Calculated properties

compound & symmetry & theory & remark & result \\
\hline
ordered Sn1.5Ge1.5P4 & R3, #146 & SevenNet-l3i5 (machine-learned potential) & - & elastic constant C11 29.59 GPa; elastic constant C12 19.35 GPa; elastic constant C13 28.56 GPa; elastic constant C33 39.47 GPa; elastic constant C44 -1.50 GPa \\
Ce2YScO6 & P3m1 & SevenNet-0 (machine-learned potential) & - & elastic constant C11 172.9 GPa; elastic constant C12 148.3 GPa; elastic constant C13 77.95 GPa; elastic constant C33 121.4 GPa; elastic constant C44 52.02 GPa \\
NaLaTa2O7 & P4/mmm, #123 & SevenNet-l3i5 (machine-learned potential) & - & elastic constant C11 240.4 GPa; elastic constant C12 1.61 GPa; elastic constant C13 43.33 GPa; elastic constant C33 115.4 GPa; elastic constant C44 -157.3 GPa \\
PbZnSeTe & R3m & MACE-MPA-0 (machine-learned potential) & doubtful: the cell is unstable against strain in DFT & elastic constant C11 45.13 GPa; elastic constant C12 24.06 GPa; elastic constant C13 22.87 GPa; elastic constant C33 65.08 GPa; elastic constant C44 -5.41 GPa \\
L21 TaCo2Sn & - & MACE-MPA-0 (machine-learned potential) & doubtful: the cell is unstable against strain in DFT & elastic constant C11 195.2 GPa; elastic constant C12 199.3 GPa; elastic constant C44 91.71 GPa \\
AgNiAsCl & R3m & SevenNet-0 (machine-learned potential) & doubtful: it relaxed to a cell whose proportions differ from the given one's by over 8% & elastic constant C11 88.61 GPa; elastic constant C12 93.07 GPa; elastic constant C13 41.24 GPa; elastic constant C33 114.6 GPa; elastic constant C44 -12.90 GPa \\
Co4NiAl5 & P4/m, #83 & MEAM (force field) & - & elastic constant C11 267.1 GPa; elastic constant C12 94.26 GPa; elastic constant C13 122.7 GPa; elastic constant C33 233.5 GPa; elastic constant C44 136.8 GPa \\
In2CuSn & Fm-3m, #225 & GGA-PBEsol & doubtful: the cell is unstable against strain in DFT & elastic constant C11 44.93 GPa; elastic constant C12 65.74 GPa; elastic constant C44 -18.89 GPa \\
PbZnTe2 & R3m & GGA-PBE & doubtful: the cell is unstable against strain in DFT & elastic constant C11 43.26 GPa; elastic constant C12 19.27 GPa; elastic constant C13 16.18 GPa; elastic constant C33 34.97 GPa; elastic constant C44 -6.46 GPa \\
ScBAs2 & P3m1, #156 & MACE-MPA-0 (machine-learned potential) & doubtful: it relaxed to a cell whose proportions differ from the given one's by over 8% & elastic constant C11 77.07 GPa; elastic constant C12 37.36 GPa; elastic constant C13 30.78 GPa; elastic constant C33 150.1 GPa; elastic constant C44 -30.51 GPa \\
Pb4HgSnSe6 & P-3m1 & SevenNet-l3i5 (machine-learned potential) & - & elastic constant C11 60.33 GPa; elastic constant C12 47.77 GPa; elastic constant C13 39.56 GPa; elastic constant C33 67.09 GPa; elastic constant C44 3.53 GPa \\
CuZnH3 & Pm-3m, #221 & GGA-PBE & doubtful: the cell is unstable against strain in DFT & elastic constant C11 69.99 GPa; elastic constant C12 84.04 GPa; elastic constant C44 -39.87 GPa \\
LaScNb2O8 & I-4, #82 & MACE-MPA-0 (machine-learned potential) & - & elastic constant C11 206.6 GPa; elastic constant C12 126.4 GPa; elastic constant C13 79.89 GPa; elastic constant C33 151.9 GPa; elastic constant C44 19.63 GPa \\
V2ZrSi2 & I4/mmm & MACE-MPA-0 (machine-learned potential) & - & elastic constant C11 140.9 GPa; elastic constant C12 152.8 GPa; elastic constant C13 88.56 GPa; elastic constant C33 264.5 GPa; elastic constant C44 96.70 GPa \\
PbLa3As3S & P-6m2, #187 & MACE-MPA-0 (machine-learned potential) & doubtful: the cell is unstable against strain in DFT & elastic constant C11 55.78 GPa; elastic constant C12 96.75 GPa; elastic constant C13 25.12 GPa; elastic constant C33 112.9 GPa; elastic constant C44 10.21 GPa \\
Al2NP & P3m1, #156 & PET-OMAD-S (machine-learned potential) & - & elastic constant C11 160.4 GPa; elastic constant C12 85.33 GPa; elastic constant C13 84.90 GPa; elastic constant C33 212.1 GPa; elastic constant C44 -1.81 GPa \\